At the LDA level, ZrNi4Ge2 in P42/mnm, #136 shows an atomic volume of 12.6 Å³/atom.

According to r²SCAN, Li2Mg12ScInS16 in P4/mmm, #123 has an atomic volume of 17.8 Å³/atom.

At the r2SCAN+rVV10 level, Ba2PdH4 in P21/m, #11 shows an atomic volume of 17.3 Å³/atom.

According to r²SCAN, HoPd2Si in Pnma, #62 has an atomic volume of 17.3 Å³/atom.

At the r²SCAN level, NaLa3O5 in R-3m, #166 shows an atomic volume of 16.0 Å³/atom.

According to r²SCAN, Mg2PdF6 in P42/mnm, #136 has an atomic volume of 11.9 Å³/atom.

At the r²SCAN level, Zr4Ta4N11 in C2/m, #12 shows an atomic volume of 14.2 Å³/atom.

According to r2SCANh, CaHgSn2(SO4)6 in R3 has an atomic volume of 14.7 Å³/atom.

According to r2SCAN+rVV10, CsHf6Te2Se2 in P4mm, #99 has an atomic volume of 27.4 Å³/atom.

According to HSE06, LuZnAsO in P4/nmm has an atomic volume of 16.8 Å³/atom.

According to r²SCAN, KY3Hf4Sb2Te2O24 in P-3 has an atomic volume of 13.9 Å³/atom.

At the HSE06+D3 level, La2Te2S in R-3m, #166 shows an atomic volume of 33.0 Å³/atom.